Simulation summary

* In3Se2S2 [C2/m], -1.5% biaxial strain in the (001) plane: HSE06 volume 23.5 Å³/atom
* WMo2STe2Se3 [Cm]: r2SCAN+rVV10 hole mass (harmonic mean over directions) 1.043 m_e, highest zone-centre vibration of the computed cell 385.1 cm⁻¹, energy of mixing from WMo2SSe5 and WMo2STe5 in the Cm structure 2.831 meV/atom
* TiTaPtAl5 [P4/mmm]: PBEsol (remark: without LO-TO splitting) highest zone-center phonon 346 cm-1
* Al3Ge [Fm-3m]: PET-OMat-S (machine-learned potential) (remark: without LO-TO splitting) highest zone-center phonon 229 cm-1
* K4AgCl5 [R-3m]: HSE06 computed band gap 4.45 eV
* triberyllium diphosphide (Be3P2) [P63/mmc]: r2SCAN+D4 lowest optical phonon at the zone centre (negative if imaginary) -280.8 cm⁻¹, mean electronic relative permittivity 9.351, long-wavelength refractive index (mean over directions) 3.058, birefringence (extraordinary less ordinary index) 0.283
* PtTe [P63/mmc]: optB88-vdW density of states within about 0.2 eV of the Fermi level 0.608 states/eV per atom, mean Fermi velocity 5.985 10⁵ m/s
* KAuGe2 [P4/mmm]: SevenNet-0 (machine-learned potential) formation energy 0.42 eV/atom
* NbCo2Cu [Fm-3m], on the lattice of NbCo2Al: PBEsol lowest optical phonon at the zone centre (negative if imaginary) 182.8 cm⁻¹
* CuSnGe2O6 [R3]: HSE06 density of states within about 0.2 eV of the Fermi level 0.192 states/eV per atom
* Sc2YAl2N5 [R3m], +3% biaxial strain in the (0001) plane: HSE06 volume 11.2 Å³/atom
* LaYGa2Ge2 [P-3m1]: PET-OMat-S (machine-learned potential) (remark: doubtful: this method may have relaxed the cell to another structure than the given one) elastic constant C44 54.02 GPa